HSE06+D3 gives C1 Cl1 N1 (#59) (under 3 GPa) a calculated band gap of 6.73 eV.
HSE06 gives Ni5PtAl2 (I4/mmm) a calculated band gap of 0.00 eV.
DD-RSH-CAM predicts that Nb1 O6 Rb2 Ta1 (#44) (sheared by +3.38% between the [010] and [100] axes) has a calculated band gap of 4.77 eV.
rSCAN gives Lu1 N2 Y1 (#164) (under 16 GPa) (remark: doubtful: the gap is so narrow that the bands may be crossed or inverted) a calculated band gap of 0.14 eV.
M11 gives Bi2 Ca1 O6 (#162) a calculated band gap of 7.55 eV.
HISS gives C3H12AlN (#160) (under 1 GPa) a calculated band gap of 7.35 eV.
LDA gives Ag2 S3 (#166) (under 5 GPa) a calculated band gap of 0.00 eV.
DSH predicts that InVO4-III (under 5 GPa) has a calculated band gap of 6.43 eV.
HSE06+D3(BJ) gives stibnite Sb2S3 a calculated band gap of 1.80 eV. Experimentally, it has a band gap of 1.7 eV (orthorhombic, 300 K).
PBEsol gives Ag2 Cu2 Rh3 (#139) a calculated band gap of 0.00 eV.
RS-DDH gives Cd3 Hf4 Mg1 N8 (#5) a calculated band gap of 2.81 eV.
HSE06+D3(BJ) predicts that Pt1 S2 Se2 Ta1 (#8) has a calculated band gap of 0.00 eV.
HSE06 predicts that Ba4CoAu (C2/m) has a calculated band gap of 0.00 eV.
r2SCANh predicts that C2 N4 O4 Se3 (#15) has a calculated band gap of 1.81 eV.
HSE12s predicts that Hg2Cd2STe3 (Pmmm) has a calculated band gap of 0.00 eV.
revTPSS gives Cr5 Ta3 (#65) (ε = +3% along [010], all other strain components zero) a calculated band gap of 0.00 eV.